Computed values

compound	symmetry	system	functional	remark	result
ordered Cd0.5Zn0.5Cl2	-	2D slab, ε_biax = +1.2% in plane	DFT (LDA)	-	strain energy 1.820 meV per atom; average in-plane stress (tensile positive) 0.622 N/m
ordered Hf0.5Ti0.5O2	I-4m2	under uniaxial strain of +1% in the [001] direction	DFT-PBE	-	strain energy 0.538 meV per atom; uniaxial stress (+ tensile, − compressive) 1.278 GPa
Heusler AuAgZn2	-	(001) biaxial strain, ε = +0.8%	DFT-PBE	doubtful	strain energy -0.422 meV per atom
RbPb2PBr2	P-6m2	(0001) biaxial strain, ε = +1%	DFT-PBE	-	strain energy 0.931 meV per atom; mean in-plane stress σ_∥ (positive = tensile) 0.463 GPa
ordered Cd0.8Hg0.2S0.4Te0.6	Cm	biaxially strained by +2% in the (100) plane, cell otherwise fixed	Stillinger-Weber (force field)	-	strain energy 8.441 meV per atom; mean in-plane stress σ_∥ (positive = tensile) 2.171 GPa
ZrNCl	-	2D slab, -1.5% in-plane uniaxial strain perpendicular to the shortest lattice vector	DFT-r2SCAN	-	strain energy 1.869 meV per atom; in-plane uniaxial stress (+ tensile, − compressive) -1.961 N/m
ZrSe2	-	2D slab, +1.5% in-plane uniaxial strain perpendicular to the shortest lattice vector	DFT-PBEsol	-	strain energy 1.830 meV per atom; in-plane uniaxial stress (+ tensile, − compressive) 0.972 N/m
WMoO6	-	sheet, +1.5% biaxial strain in its plane	SevenNet-l3i5 (machine-learned potential)	-	strain energy 6.946 meV per atom; average in-plane stress (tensile positive) 3.989 N/m
LaSnAlTiO6	F-43m	+2% uniaxial strain along [111]	MACE-MPA-0+D3(BJ) (machine-learned potential)	-	strain energy -3.024 meV per atom; uniaxial stress (+ tensile, − compressive) 2.281 GPa
Al2S3	R-3c	(0001) biaxial strain, ε = +2%	DFT-PBE	-	strain energy 8.701 meV per atom; mean in-plane stress σ_∥ (positive = tensile) 3.915 GPa
Sr2MgReO6	Fm-3m	sheared by +3.6% between the [001] and [110] axes	MACE-MPA-0 (machine-learned potential)	-	strain energy 3.558 meV per atom; shearing stress (τ) 2.474 GPa
ordered Mg0.5Zn0.5O	R-3m	under uniaxial strain of -1% in the [0001] direction	DFT-PBEsol	-	strain energy 0.858 meV per atom; uniaxial stress (+ tensile, − compressive) -2.705 GPa
hexagonal graphite (C)	-	sheared by +1.12% between the [1-100] and [11-20] axes	rVV10	-	strain energy 1.488 meV per atom; shearing stress (τ) 4.784 GPa
Al2NP	P3m1	+2% biaxial strain in the (0001) plane	DFT (LDA)	-	strain energy 7.985 meV per atom; mean in-plane stress σ_∥ (positive = tensile) 4.492 GPa
AgIn	P4/mmm	+1.2% biaxial strain in the (001) plane	PET-OMat-S (machine-learned potential)	-	strain energy 2.023 meV per atom; mean in-plane stress σ_∥ (positive = tensile) 1.145 GPa
ordered HgS0.5Se0.5	Cm	(010) biaxial strain, ε = +0.8%	PET-OMAD-S (machine-learned potential)	-	strain energy 0.804 meV per atom; mean in-plane stress σ_∥ (positive = tensile) 0.580 GPa
ZrTiO4	P21/m	+0.75% biaxial strain in the (100) plane	SevenNet-l3i5 (machine-learned potential)	-	strain energy 1.071 meV per atom; mean in-plane stress σ_∥ (positive = tensile) 1.989 GPa
natrite (Na2CO3)	-	(010) biaxial strain, ε = +1%	DFT-r2SCAN	-	strain energy 0.570 meV per atom; mean in-plane stress σ_∥ (positive = tensile) 1.020 GPa
wurtzite BeO	P63mc	(0001) biaxial strain, ε = -1%	MACE-MPA-0 (machine-learned potential)	-	strain energy 2.134 meV per atom; mean in-plane stress σ_∥ (positive = tensile) -4.965 GPa
ordered In0.5Ga0.25Al0.25N	P3m1	(0001) biaxial strain, ε = +0.8%	GFN1-xTB (tight binding)	-	strain energy 0.730 meV per atom; mean in-plane stress σ_∥ (positive = tensile) 1.223 GPa
monoclinic Ga2O3	-	(100) biaxial strain, ε = +2%	GFN1-xTB (tight binding)	-	strain energy 3.218 meV per atom; mean in-plane stress σ_∥ (positive = tensile) 2.130 GPa
Cd2ZnS3	C2	biaxially strained by +2% in the (001) plane, cell otherwise fixed	PET-OMat-S+D3(BJ) (machine-learned potential)	-	strain energy 7.817 meV per atom; mean in-plane stress σ_∥ (positive = tensile) 2.597 GPa
MoW2O9	Cmmm	uniaxially strained by +3% along [001], zero transverse strain	PET-OMat-S (machine-learned potential)	-	strain energy 20.55 meV per atom; uniaxial stress (+ tensile, − compressive) 13.49 GPa
SnGe2Si3N8	Pm	+1.2% biaxial strain in the (001) plane	DFT-PBEsol	-	strain energy 2.252 meV per atom; mean in-plane stress σ_∥ (positive = tensile) 2.127 GPa
51R-SiC	R3m	uniaxially strained by +1.5% along [0001], zero transverse strain	MACE-MPA-0 (machine-learned potential)	-	strain energy 3.882 meV per atom; uniaxial stress (+ tensile, − compressive) 7.734 GPa
ordered Mg2Sn0.5Si0.5O4	F-43m	(001) biaxial strain, ε = -2.4%	rigid-ion Morse (force field)	-	strain energy 7.459 meV per atom; mean in-plane stress σ_∥ (positive = tensile) -4.792 GPa
BaTiSi3O9	P-6c2	-0.5% biaxial strain in the (10-10) plane	DFT-r2SCAN	-	strain energy 0.547 meV per atom; mean in-plane stress σ_∥ (positive = tensile) -1.168 GPa
ordered W0.5Mo0.5Se2	P21/m	under uniaxial strain of -2.4% in the [100] direction	PBE+D3(BJ)	-	strain energy 7.180 meV per atom; uniaxial stress (+ tensile, − compressive) -4.651 GPa
full-Heusler NbFe2Al	-	(001) biaxial strain, ε = -0.75%	DFT-PBEsol	-	strain energy 2.279 meV per atom; mean in-plane stress σ_∥ (positive = tensile) -3.505 GPa
NiPt	P-6m2	under uniaxial strain of +2.4% in the [0001] direction	DFT (LDA)	doubtful	strain energy 6.425 meV per atom
PbTiO3	P4mm	(001) biaxial strain, ε = +1.2%	DFT-r2SCAN	-	strain energy 1.358 meV per atom; mean in-plane stress σ_∥ (positive = tensile) 1.317 GPa
ordered Mg0.2Zn0.8O	R3m	(0001) biaxial strain, ε = +1.5%	rigid-ion Morse (force field)	-	strain energy 3.991 meV per atom; mean in-plane stress σ_∥ (positive = tensile) 3.586 GPa